DFT results

| crystal | system | method | remark | thermodynamically stable charge state for all Fermi levels in the gap of amorphous InGaZnO<sub>4</sub> [e] |
|---|---|---|---|---|
| Sn on Ga's site with added H near the interface of amorphous HfO2 on amorphous InGaZnO4 | 2.9 Å into the amorphous InGaZnO4 from interface 1 | r2SCAN | one site in one model; shallow levels aren't counted | 2 |